DFT results

Sc2HfSi (P42/n) by DFT-r2SCAN (remark: the magnetic order is undecided) => maximum local moment m<sub>max</sub> 0.06 Bohr magnetons, μ_0M_s 0.05 T, absolute spin polarisation at the Fermi level 1 %, min(E<sub>non</sub>-FM) − E<sub>FM</sub> 1 meV per magnetic atom